First-principles data

At the HISS level, N on O's site with added H near the interface of amorphous SiO2 on amorphous InGaZnO4 (6.3 Å into the amorphous InGaZnO4 from interface 2) (remark: one site in one model; includes a wider rearrangement of the stack; not checked against measurements) shows an E_b(H) at constant q = +1 (vs. free H atom, E_b > 0 means bound) of 3.46 eV.

At the HISS level, an O vacancy with added H near the HfSiO4/Si(001) interface (0.4 Å into amorphous HfSiO4 from interface 1, the upper Si(001) face against HfSiO4) (remark: one site in one model; not checked against measurements) shows an E_b(H) at constant q = +1 (vs. free H atom, E_b > 0 means bound) of 3.27 eV, a BE relative to gas-phase atomic H (E_F = (E_C + E_V)/2 of Si, positive = favorable binding) of 2.72 eV and a H detachment energy to a free atom (electron chemical potential at the Si conduction band bottom, positive if bound) of 2.01 eV.